DFT results

DyB3O6 in C2/c was studied in r2SCAN+rVV10, where its formation energy equals -2.98 eV/atom. Within r2SCAN+rVV10, hexagonal PbThF6 in P-6 is found to have a formation energy of -3.75 eV/atom.